Computed values

Crystal, Space group, Theory, Result, experimental value
GaGeO2(PO4), No. 1, r2SCAN+rVV10, density ρ 3.87 g/cm^3; energy relative to the most stable decomposition products 86 meV atom⁻¹; crystal binding energy relative to isolated atoms 5.19 eV atom⁻¹, -
MgHfO3 (magnesium hafnate), No. 161, LDA, density ρ 7.58 g/cm^3, -
Ca6Ti5GeO18, No. 4, r²SCAN, density ρ 4.23 g/cm^3; energy relative to the most stable decomposition products 5 meV atom⁻¹; crystal binding energy relative to isolated atoms 6.32 eV atom⁻¹, -
Li2OsGa2, No. 166, r²SCAN, density ρ 8.06 g/cm^3; crystal binding energy relative to isolated atoms 3.61 eV atom⁻¹; total density of states (TDOS) at E_F 0.321 per eV per atom, -
SrCa2Sb2, No. 164, r2SCAN+rVV10, density ρ 3.80 g/cm^3; energy relative to the most stable decomposition products -13 meV atom⁻¹; crystal binding energy relative to isolated atoms 3.64 eV atom⁻¹, -
ZrSiS (zirconium silicon sulfide), No. 139, r²SCAN, density ρ 4.89 g/cm^3; energy relative to the most stable decomposition products 95 meV atom⁻¹; crystal binding energy relative to isolated atoms 5.70 eV atom⁻¹; total density of states (TDOS) at E_F 0.29 per eV per atom, "ZrSiS (tetragonal, P4/nmm): density = 4.91 g/cm³ (directly measured density)"
ordered Hf0.5Ti0.5Cl2, No. 59, r2SCAN+D4, density ρ 5.00 g/cm^3; energy relative to the most stable decomposition products 22 meV atom⁻¹, -
Zr2As3Se, No. 99, r2SCAN+rVV10, density ρ 6.96 g/cm^3; energy relative to the most stable decomposition products 33 meV atom⁻¹; crystal binding energy relative to isolated atoms 5.09 eV atom⁻¹; total density of states (TDOS) at E_F 0.20 per eV per atom, -
AcCoN3, No. 12, r²SCAN, density ρ 6.49 g/cm^3; energy relative to the most stable decomposition products -5 meV atom⁻¹; crystal binding energy relative to isolated atoms 5.09 eV atom⁻¹, -
K2SrMgI4Br2, No. 36, r²SCAN, density ρ 3.42 g/cm^3; energy relative to the most stable decomposition products 32 meV atom⁻¹; crystal binding energy relative to isolated atoms 3.05 eV atom⁻¹, -
Na6PbO5, No. 107, r²SCAN, density ρ 4.30 g/cm^3; energy relative to the most stable decomposition products -8 meV atom⁻¹; crystal binding energy relative to isolated atoms 3.39 eV atom⁻¹, -
Rb2HfGe3O9, No. 176, r²SCAN, density ρ 4.96 g/cm^3; energy relative to the most stable decomposition products -42 meV atom⁻¹; crystal binding energy relative to isolated atoms 5.34 eV atom⁻¹, -